Simulation summary

In experiments on unstrained ZnSnP2 (chalcopyrite, I-42d), the band gap is 1.45 eV.
Q: What does PBE0 give for chalcopyrite ZnSnP2 (+3% (110) biaxial strain)?
A: The calculated minimum direct energy gap is 1.818 eV.

Q: What does HSE06@PBE give for vacancy-ordered double perovskite Cs2TeCl6?
A: The calculated minimum direct energy gap is 3.629 eV.

Q: What does HSEsol give for GePBr (space group P63mc)?
A: The calculated minimum direct energy gap is 1.583 eV.

Task: estimate the GFN1-xTB (tight binding) result for TiSi4C5 (space group R3m) (+2% uniaxial strain along [1-100], other dimensions held).
Answer: calculated minimum direct energy gap 0.866 eV

Q: What does r2SCAN+D3(BJ) give for C25H23NO (space group C2)?
A: The calculated minimum direct energy gap is 2.120 eV.

Q: What does DFT (PBEsol) give for Ca5Bi2O2 (space group P4/mmm) (+2.4% (001) biaxial strain)?
A: The calculated minimum direct energy gap is 0.839 eV.

Q: What does revPBE0 give for Cs2PbZn2S4 (space group C2/m)?
A: The calculated minimum direct energy gap is 3.360 eV and the median optical transition energy E_med is 7.061 eV.

Q: What does HSEsol give for MgSnO2 (space group Imma) (cell parameters taken from CdSnO2)?
A: The calculated minimum direct energy gap is 2.692 eV.